At the HSEsol level, the (0001) surface of Ca3Sn [P63/m] (11.0 Å film) (remark: doubtful: it includes the strain energy of another functional's geometry) shows a surface energy γ of 0.70 J/m2.
According to PBEsol+DMFT, Fe3Al [Cmcm, no. 63] has a computed band-gap energy of 0.00 eV. Measurements on Fe3Al (Fm-3m) find a band gap of 0 eV (metallic, no gap).
At the HSEsol level, V3Cr3Ge2 [R32, no. 155] shows a computed band-gap energy of 0.00 eV.
At the LDA level, a neutral nickel-site vacancy (site 2 of 3) in Ca2Ni4ZnP3 [P-4m2, no. 115] (30-atom simulation cell) shows a mean density of states in a window of roughly ±0.4 eV centred on EF of 0.520 states/eV per atom.
At the r²SCAN level, the (110) surface of ScZrRuFe [F-43m] (8.9 Å film) (remark: doubtful: it includes the strain energy of another functional's geometry) shows a surface energy γ of 1.91 J/m2.
At the PBEsol level, a Mg2IrSi2(100) slab [P4/mbm, no. 127] (6.2 Å thick) shows a vacuum work function of 3.62 eV.
According to rVV10, a sheet of Zr2TiS6 [C2/m] (2 layers) has a computed direct band gap of 0.659 eV.
At the TM level, a Na4SnSe4(001) slab [P-421c, no. 114] (10.9 Å thick) shows an EA of 3.84 eV.
At the HISS level, an AgZn2AlSe4(100) slab [I-42m, no. 121] (8.6 Å thick) shows a computed band-gap energy of 2.44 eV.
According to LDA, a neutral Si-on-Pt antisite (site 4 of 4) in TiPt4Pd3Si8 [Pm] (32-atom cell) has a mean density of states in a window of roughly ±0.4 eV centred on EF of 0.400 states/eV per atom.
According to r²SCAN, Sc2NiCu6 [C2/m, no. 12] has a shortest nearest-neighbor distance of 2.542 Å.
At the r²SCAN level, Er substituting for Ca (6-fold site) in Ca5Ir3O12 [P-62m] (1 in 10) (remark: doubtful) shows a substitutional energy of -3.29 eV.
At the HSE06 level, a TaNb2Co9(0001) slab [R-3m, no. 166] (18.5 Å thick) shows a computed band-gap energy of 0.00 eV.
According to MACE-MPA-0 (machine-learned potential), neutral antisite arsenic on the gallium sublattice (site 4 of 4) in InGa4P4As [R3m, no. 160] (30-atom cell, chemical potentials of the pure elements) has a ΔEf of 1.89 eV.
At the HSE06 level, a neutral Sb-on-In antisite (site 6 of 6) in In6P2AsSb3 [Pm] (24-atom cell) shows a computed HOMO-LUMO energy gap ΔEHL of 0.000 eV.
At the r²SCAN level, a fluorine atom occupying an oxygen lattice site (4-fold site) in La2ScPdO6 [C2/m, no. 12] (1 of 18 replaced) shows a mean density of states in a window of roughly ±0.4 eV centred on EF of 0.247 states/eV per atom.
At the r²SCAN level, a chlorine atom occupying a selenium lattice site in Pd5HgSe [P4/mmm, no. 123] (1 of 4 replaced) shows a substitutional energy of 1.58 eV.
At the HSE06 level, an InGeBr3(10-10) slab [R-3, no. 148] (8.4 Å thick) shows a computed band-gap energy of 2.83 eV.
According to HSE06, Pd2P [Cmc21, no. 36] has a mean density of states in a window of roughly ±0.4 eV centred on EF of 0.238 states/eV per atom.
At the HISS level, Ir8Rh4Co4Al15Ga [R3m, no. 160] shows a mean density of states in a window of roughly ±0.4 eV centred on EF of 0.245 states/eV per atom.
According to HSE06, a tungsten atom occupying a niobium lattice site in Cr2TaNbC4 [R-3m, no. 166] (1 of 4 replaced) (remark: doubtful: the cells may differ in a second way, such as a distortion that only some of them made, so their differences needn't come from the stated change) has a total magnetic moment per cell of 20.83 Bohr magnetons.
At the HSE06 level, CsSc2F7 [Cmmm, no. 65] shows a unit-cell parameter a of 6.533 Å, a cell parameter along the b axis of 11.17 Å and a lattice constant c of 4.118 Å.
According to rev-vdW-DF2, a neutral selenium-site vacancy in BaAu2SiSe4 [I222, no. 23] (32-atom cell, chemical potentials of the pure elements) (remark: doubtful: it includes the strain energy of another functional's geometry) has a ΔEf of 1.39 eV.
According to vdW-DF-C09, a lanthanum atom occupying a barium lattice site in Ba2ZrFeO6 [Fm-3m, no. 225] (1 of 6 replaced) has a mean density of states in a window of roughly ±0.4 eV centred on EF of 0.332 states/eV per atom, a spin polarization near EF of -97.58 %, a total magnetic moment per cell of 5.003 Bohr magnetons and a maximum site-projected spin moment of 1.434 Bohr magnetons.